Calculated properties

With PET-OMAD-S (machine-learned potential), we obtain for Hf3TiB8 [P6/mmm] a heat of formation of -1.05 eV per atom.
Calculations on B1 calcium monosulfide with DFT-PBE yield a computed E_gap of 2.38 eV. Experiment gives CaS (Fm-3m) a band gap of 4.43 eV (NaCl structure, 2 K, indirect, X-Gamma).
With DFT-PBEsol, we obtain for HgMgSeTe [Pmm2] a mean atomic volume of 30.6 Å3/atom.
With DFT-PBE, we obtain for ZrNbSi2 [R-3m] a density of states within about 0.2 eV of the Fermi energy of 0.550 states/eV per atom and an average Fermi velocity of 3.830 10⁵ m/s.
Calculations on MgCu2 [P6/mmm] with PBE+D3(BJ) yield a density of states within about 0.2 eV of the Fermi energy of 0.337 states/eV per atom and an average Fermi velocity of 10.28 10⁵ m/s.
With SCAN, we obtain for Sr2Si [Pnma] a computed lowest direct bandgap of 0.568 eV.
Calculations on In2GaAlSb4 [P-42m] with DFT (LDA) yield a bulk modulus B of 51 GPa.
With DFT-PBE, we obtain for D022 titanium trialuminide a density of states within about 0.4 eV of the Fermi energy of 0.449 states/eV per atom.